Simulation summary

At the DFT-r2SCAN level, ZrAs2O7 (space group P-1) shows a heat of formation of -2.04 eV/atom.
At the r²SCAN+rVV10 level, (NH4)2Cd(NH3)2(C2O4)Cl2 (space group P-1) shows a G of 8 GPa and a Young modulus of 22 GPa.
At the DFT-HSE06 level, RbAg7Al7MoF32 (space group P1) shows a theoretical energy gap of 2.79 eV.
According to a search for surface states (r²SCAN+rVV10), lead iodide (PbI2) (space group I4_1/amd) (remark: may differ on a face or cut of like energy) has a theoretical extension of empty surface states into the gap from the conduction band edge of 0.02 eV, a theoretical energy by which filled surface states extend into the bandgap of 0.00 eV and a theoretical portion of the bandgap spanned by surface states of 0.02 eV.